Mo(CO)4 on the (321) surface of molybdenum | RPBE//rev-vdW-DF2 (remark: the same calculation in rev-vdW-DF2 missed its lab check) | energy of formation from Mo(s), CH4(g), H2O(g) and H2(g): 5.16 eV
HfO2 on In2O3 (both amorphous), O atom (bonded to 1 H at 0.99 Å and 2 Hf at 2.06 to 2.12 Å; bonded to the added H; 1.7 Å into the amorphous HfO2 from the interface) at an O vacancy with added 2 H (charge +4; 0.3 Å into the amorphous In2O3 from the interface) in a stack | HSE06 ΔSCF (remark: atoms' shifts narrowly missed their lab check; one small model of the interface; includes a wider rearrangement of the stack; atoms move off their sites; the passivant doesn't stay bonded at the defect) | O 1s core-level shift (CLS) referenced to the same atom in the defect-free cell: 2.38 eV
ionizing electron–molecule collision e + Os(OH) → OH + Os⁺ + 2e in the gas phase | r²SCAN-D4//ωB97X-D3(BJ) (remark: not checked against measurements; includes a large, rough spin-orbit shift) | thermochemical threshold at 0 K: 12.23 eV
CHCHCHCHCHO on the (111) surface of rhodium | rev-vdW-DF2 (remark: this method missed its lab check) | formation energy taking CH4(g), H2O(g) and H2(g) as reference states: 4.41 eV
amorphous Al2O3 with 7.2 F/nm², top Al atom (originally bonded to 2 O and 2 F) carrying 2 acac (the surface has 2 F fewer), 1.11 nm^2 surface supercell | r²SCAN+rVV10 (remark: crowded by its periodic images; one patch of a glass that a learned potential made; the surface is metastable, as it has a lower form) | Bader atomic charge of Al: 2.60 e | Σq_Bader over the ligands: -1.73 e | displacement of the Al atom away from the surface: 0.51 Å | shortest surface bond of the Al atom: 1.79 Å | number of surface atoms still bonded to the Al atom: 2
acac-release step BHOC(CH3)(CHC(CH3)(O))* ⟶ acac* + BH* at the Ru(10-15) surface, acac: acetylacetonate | r²SCAN+rVV10//rev-vdW-DF2 (remark: the same calculation in rev-vdW-DF2 missed its lab check) | reaction barrier measured from the adsorbed reactant: 0.58 eV
5-layer stack of WSe2 in AbA CaC AbA BcB CbC stacking, stacking sequence read from the bottom up, capital letters denote anions | rev-vdW-DF2 with spin-orbit coupling (remark: not checked against measurements) | theoretical band gap: 0.89 eV
Si–Kr pair (neutral atoms, isolated), lowest-energy state found, with respect to the isolated atoms | scalar-relativistic CCSD(T) (remark: not checked against measurements) | interatomic potential energy U(r) at r = 0.5 Å: 1050.8 eV | interatomic potential energy U(r) at r = 0.6 Å: 594.8 eV | interatomic potential energy U(r) at r = 0.7 Å: 355.3 eV | interatomic potential energy U(r) at r = 0.8 Å: 228.5 eV | interatomic potential energy U(r) at r = 0.9 Å: 154.6 eV | interatomic potential energy U(r) at r = 1 Å: 107.3 eV